Computed values

YAlO3 in R32 / LDA / calculated lowest direct band-gap energy E_dir: 4.161 eV
W3MoO12 in P4/mmm, -1% uniaxial strain along [100] / PBEsol / elastic strain energy: 2.936 meV per atom / applied uniaxial stress (σ > 0 for tension): -6.550 GPa
Mg2CdZnSe4 in P3m1 / r2SCAN (remark: doubtful: it includes the strain energy of another functional's geometry) / formation enthalpy: -1.1 eV/atom
rhombohedral bismuth antimonide BiSb in R3m, no. 160 / HSE06 (remark: doubtful: the gap is so narrow that the bands may be crossed or inverted) / calculated lowest direct band-gap energy E_dir: 0.521 eV